Computed values

| Formula | Symmetry | Theory | Free-carrier plasma frequency [eV] | Root mean square (RMS) electron velocity on the Fermi surface [×10⁵ m/s] | ρ_0 × λ [×10⁻¹⁶ Ω m²] | Minimum plasma frequency [eV] | max. plasma freq. [eV] | Electrical resistivity times electron mean free path (ρ·λ) for transport along the best axis [×10⁻¹⁶ Ω m²] |
|---|---|---|---|---|---|---|---|---|
| CoNiPd2 | P4/mmm | r²SCAN | 6.66 | 4.19 | 6.26 | 6.38 | 6.80 | 5.86 |